Simulation summary

* N on Si's site with added H near the interface of SiO2 on Si0.75Ge0.25(001) strained to Si, 2.4 Å into the Si0.75Ge0.25 from interface 1: HSE06 hybrid DFT (remark: one site in one model; one charge is only metastable; includes a wider rearrangement of the stack; this method missed its lab check) trap energy ET − EV for the +1/0 transition, with respect to the Si₀.₇₅Ge₀.₂₅ valence band -0.12 eV, trap energy ET − EV for the -1/-2 transition, with respect to the Si₀.₇₅Ge₀.₂₅ valence band 1.14 eV
* solid Mo(C2HF2N)(CO)5 (C2HF2N has SMILES [C-]#[N+]C(F)F), molecular crystal, space group P-1, 2 formula units per primitive cell, hypothetical packing copied from the Cr analogue: r2SCAN-D4//rev-vdW-DF2 (remark: the same calculation in rev-vdW-DF2 missed its lab check on differences between like compounds; melting and decomposition are ignored; this method overstates metal-organics' vapor pressures, on average over tenfold; a very soft mode may overstate the entropy and pressure) log10 vapour pressure (Pa) at -25 °C 0.8
* wurtzite ZnO (P63mc), Ag on Zn's site next to Na on Zn's site, charge 0, spin 1, about Cs symmetry, nucleus: Ag with 4 O at 2.06 to 2.13 Å, part of the defect and with the most spin: DD-PBE0 on HSE06 geometries N↑ − N↓ in the atom's Voronoi cell 0.601 electrons
* ordered Hf₀.₅Zr₀.₅O₂ (No. 7), Sr–C complex (Sr_Hf–C_O), polar orthorhombic phase, Hf and Zr in alternate (001) planes, charge +1, spin 1/2, on the O site with 2 Hf and 2 Zr at a mean 2.19 Å, about C1 symmetry, nucleus: Zr with 7 O at 2.01 to 2.31 Å, 3.26 Å from the atom with the most spin: PBEsol on HSE06 geometries (remark: this charge is never the stable one; the isotropic part is numerically unsure by about 3 MHz; the isotropic part lacks core polarization) ⁹¹Zr isotropic hyperfine coupling constant -23.7 MHz
* monoclinic HfO₂, Ti–F complex (Ti_Hf–F_O), charge 0, spin 1/2, on the O site with 3 Hf at a mean 2.08 Å, about C1 symmetry, nucleus: O with 1 Ti at 2.00 Å and 2 Hf at 2.04 to 2.11 Å, 2.0 Å from the atom with the most spin: r2SCAN on HSE06 geometries (remark: in a test radical the isotropic part was over 25% off the all-electron value) ¹⁷O Fermi contact term 4.42 MHz, anisotropic ¹⁷O hyperfine coupling constant b (A∥ = a + 2b) -0.97 MHz
* Si(111), with one OH on each top Si atom, ordered monolayer of the aminosilane C10H17NSi (O-H* + R-SiMe2(NMe2) → O-SiMe2R* + HNMe2, R = phenyl), 2.23 molecules per nm², 2 per cell: rev-vdW-DF2 (remark: this kind of calculation missed its lab check; such tilts were far too large) avg. tail tilt vs. surface normal 46 deg
* a Ga vacancy near the interface of Al2O3 on As-terminated In0.5Ga0.5As(001), 5.4 Å into the In0.5Ga0.5As from interface 1, the upper As-terminated (001) face of In0.5Ga0.5As against Al2O3, at a site bonded to 4 As: HSE06 hybrid DFT (remark: one site in one model; a metastable level; the defect moves or rebonds away from this site; not converged with the cell's size; this method missed its lab check) trap energy ET − EV for the 0/-1 transition, with respect to the In₀.₅Ga₀.₅As valence band 0.36 eV, E_CBM(In₀.₅Ga₀.₅As) − ε(0/-1) 0.16 eV, trap energy ET − EV for the 0/-1 transition, with respect to the a-Al₂O₃ valence band 4.43 eV, Ec − E(0/-1), amorphous Al₂O₃ 1.01 eV
* transition state for the gas-phase addition reaction RuOF₄ + N₂H₄ → Ru(NH₂NH)(OH)F₄, singlet path: ωB97X-D3(BJ) (remark: spin-contaminated) H-N distance (breaking bond) 1.84 Å, MBO(H–N) for the breaking bond 0.08, interatomic distance R(Ru-N) of the incipient bond 2.83 Å, MBO(Ru···N) for the bond being formed 0.19, interatomic distance R(H-O) of the incipient bond 1.00 Å, MBO(H···O) for the bond being formed 0.84
* the gas-phase dissociative ionization e⁻ + SeMe(OtBu) → SeMe + OtBu⁺ (rearranged) + 2 e⁻: r2SCAN-D4//ωB97X-D3(BJ) (remark: not checked against measurements) minimum energy thermochemically required for the reaction at 0 K 8.07 eV
* reaction SiH3N(CH3)2* → N(CH3)2* + SiH3* on Co/Si-terminated CoSi(100) precovered with 3.2 Me-amd per nm², 1.56 nm² cell, Me-amd: N,N'-dimethylacetamidinate: optB88-vdW//rev-vdW-DF2 (remark: the same calculation in rev-vdW-DF2 missed its lab check on clean surfaces' barriers; the layer has a lower arrangement that the search missed; only an estimate, as no saddle converged; the clean surface's cell may differ in width) difference in gas-referenced transition-state energy between the covered and clean surfaces (covered − clean) 2.23 eV
* CoH(PF₃)₄_ad → CoH(PF₃)₃_ad + PF₃_ad on Cl-precovered CoSi₂(111) (Si-term., 5.4 Cl_ad/nm²), 1.49 nm² cell: r2SCAN+rVV10//rev-vdW-DF2 (remark: the same calculation in rev-vdW-DF2 missed its lab check on clean surfaces' barriers; the barrier may be too high, as the path starts above the reactants' lowest state; only an estimate, as no saddle converged) forward activation barrier from the adsorbed reactant 2.32 eV, ETS − E(gas-phase reactant) 1.47 eV, difference in gas-referenced transition-state energy between the covered and clean surfaces (covered − clean) 0.18 eV
* O-atom transfer Ir(CH₂CHCH₂)(CO)₂(g) + N₂O(g) → IrO(CH₂CHCH₂)(CO)₂(g) + N₂(g): r2SCAN-D4//ωB97X-D3(BJ) (remark: the same calculation in ωB97M-V missed its lab check on activation energies; a far lower saddle may exist) H(TS) − ΣH(isolated starting reactants) at 298 K for step 2 of 2 on the singlet path 167.4 kJ mol⁻¹
* Ti3SiC2 (P63/mmc), Cr migration by the vacancy mechanism, on Si's site, paired with a vacancy of Si: r2SCAN meta-GGA (remark: not checked against measurements; activation energies built on it missed their lab check) migration barrier within the (001) plane 0.79 eV, highest saddle-point energy for solute jumps, relative to the most stable solute–vacancy pair 0.79 eV
* gas-phase oxidative addition TaHCp2 + H2O → TaH2Cp2(OH): ωB97M-V//ωB97X-D3(BJ) (remark: this method missed its lab check on activation energies; strong spin-orbit coupling is left out) activation enthalpy ΔH‡ at 298 K for the singlet pathway from isolated reactants 12.9 kJ mol⁻¹
* cubic Y₂O₃, As interstitial defect, in the lowest form on its migration path: DFT (PBEsol) (remark: not checked against measurements) lowest principal value of the defect elastic dipole, q = +3, Fermi energy at the valence-band maximum (expansion positive) 8.7 eV, P2 (principal elastic dipole components ordered P1 ≤ P2 ≤ P3, positive = expansive), q = +3, EF = E_VBM 8.7 eV, largest principal value of the elastic dipole tensor in charge state +3 with the Fermi level at the VBM (positive for lattice expansion) 16.8 eV
* amorphous Ga-Zn oxide (Ga:Zn = 2:1), O atom (bonded to 2 Ga and 1 Zn; 2.71 Å from the defect) at an O vacancy holding one H (charge -1; as H on metal; the missing O was bonded to 2 Ga and 1 Zn; nearest metals Ga at 1.8 Å, Ga at 1.9 Å, Ga at 3.1 Å, Ga at 3.1 Å and Zn at 3.3 Å): r2SCAN meta-GGA (remark: not checked against measurements; a learned potential made the glass; metals trap two of the electrons; without the cell's charged background, about 0.2 eV higher per unit of positive charge; with the core hole its sign may differ) initial-state chemical shift of the O 1s binding energy from its mean in the defect-free film 0.06 eV, initial-state O 1s core-level shift (CLS) from the same atom's binding energy in the pristine structure 0.09 eV
* reaction SiH2Cl2* → SiHCl2* + H* on Si-terminated IrSi(011) (axes b < a < c) precovered with 2.5 CH2CHCH2 per nm², 1.57 nm² cell: rev-vdW-DF2 breaking Si-H bond distance at the TS 1.69 Å, ν_imag of the transition state (magnitude, slab frozen) 197 cm^-1, net Bader charge of the adsorbate at the transition state -0.12 e, ZPE correction to Ea,fwd -0.10 eV
* Rh (No. 225), randomly placed Br atoms on Rh sites, 5.8 per 100 lattice sites, atoms at rest, averaged over directions: PBEsol + Kubo-Greenwood ρ0 23.0 uOhm cm, specific residual resistivity of the defects ρ0/c 4.0 μΩ cm per % of sites
* gas-phase TS for protolytic formation of SiHCl₂CH₃ from SiHCl(CH₃)₂ and HCl with release of CH₄, singlet path: ωB97X-D3(BJ) interatomic distance R(H-C) of the incipient bond 1.25 Å, MBO(H···C) for the bond being formed 0.51
* Ge, Na at a substitutional site, charge -3, Na relaxed off the site, like an interstitial beside a vacancy, no free-carrier scattering, 1e20 defects/cm³: HSE06 (partly with r2SCAN force constants) + T-matrix and Boltzmann transport (remark: the same calculation in r2SCAN missed its lab check on dopants that give free carriers; from a small supercell, whose images affect the defect strongly; rough, as an atom is too loosely held to be harmonic) κph at 300 K for a 20 nm phonon-boundary scattering length 5.50 W/m-K, κph at 300 K for a 100 nm phonon-boundary scattering length 8.96 W/m-K, κph at 300 K for a 1000 nm phonon-boundary scattering length 13.5 W/m-K
* pristine tantalum (110) substrate, C atom (in C5H5; bonded to H and 2 C, and to Ta of the surface) of the adsorbed product of the step RuCp2 → Ru(C5H5)* + C5H5*, coverage 0.81 per nm²: r2SCAN+rVV10 (remark: the product may have lower forms) r(C-H) 1.08 Å, min. C-C bond distance 1.45 Å, longest C-C bond distance 1.46 Å, bond length between adsorbate C and surface Ta 2.22 Å, height above the topmost non-hydrogen atom of the adsorbate-free surface 2.4 Å
* gaseous NbF2, name: niobium difluoride: G0W0@ωB97X-D3(BJ)//ωB97X-D3(BJ) (remark: not checked against measurements) negative of the energy of occupied level 1 relative to vacuum, counted from the highest, degenerate levels grouped 8.3 eV, negative of the energy of occupied level 2 relative to vacuum, counted from the highest, degenerate levels grouped 9.0 eV, negative of the energy of occupied level 3 relative to vacuum, counted from the highest, degenerate levels grouped 14.7 eV, negative of the energy of occupied level 4 relative to vacuum, counted from the highest, degenerate levels grouped 15.3 eV, negative of the energy of occupied level 5 relative to vacuum, counted from the highest, degenerate levels grouped 16.5 eV, negative of the energy of occupied level 6 relative to vacuum, counted from the highest, degenerate levels grouped 34.8 eV
* Ge4SeS3 (P-1), B on Ge's site, an ordered alloy, on the 2i site with 2 S + 1 Se neighbours at a mean 2.47 Å: HSE06 hybrid DFT (remark: a lower state may be missing; not checked against measurements) trap level Et − Ev (+/-) 1.08 eV, trap depth Ec − Et (+/-) 0.55 eV
* 2H-MoS2 (P63/mmc) with P on 1.56% of the S sites (5.8×10²⁰ cm⁻³), bulk layered crystal, periodic array of neutral dopants, at the undoped r2SCAN+rVV10 lattice, no spin-orbit coupling: LAK on r2SCAN+rVV10 geometries (remark: not checked against measurements) height of the valence-band maximum (VBM) above the Fermi energy 0.290 eV, conduction band minimum relative to the Fermi level 1.317 eV